Calculated properties

crystal, case, method, remark, result
O-deficient site (V_O) with added N close to the a-SiO₂/a-InGaZnO₄ interface, 2.2 Å into the amorphous InGaZnO4 from interface 1, HSE06, one site in one model; this method missed its lab check, "isotropic 14N hyperfine splitting constant of the atom bearing the most spin density, in the 0 charge state 29.5 MHz"
O vacancy with added NH near the a-HfO₂/a-In₂O₃ interface, 1.0 Å into the amorphous HfO2 from interface 1, HSE06, one site in one model; the passivant doesn't stay bonded at the defect; its depth differs with its charge; this method missed its lab check, "isotropic 14N hyperfine splitting constant of the atom bearing the most spin density, in the +3 charge state 30.9 MHz"
O-deficient site (V_O) with added N close to the a-Al₂O₃/a-InGaZnO₄ interface, 0.2 Å into the amorphous InGaZnO4 from interface 1, HSE06, one site in one model; this method missed its lab check, "isotropic 14N hyperfine splitting constant of the atom bearing the most spin density, in the +4 charge state 41.5 MHz"
N_O-H complex near the a-HfO₂/a-In₃GaZn₂O₈ interface, 6.4 Å into the amorphous In3GaZn2O8 from interface 1, HSE06, one site in one model; the passivant doesn't stay bonded at the defect; this method missed its lab check, "isotropic 14N hyperfine splitting constant of the atom bearing the most spin density, in the +3 charge state 34.8 MHz"
V_O + N near the interface of a-Al₂O₃ on bixbyite In₂O₃(001), 1.2 Å into the amorphous Al2O3 from interface 1, HSE06, one site in one model; this method missed its lab check, "isotropic 14N hyperfine splitting constant of the atom bearing the most spin density, in the +3 charge state 31.4 MHz"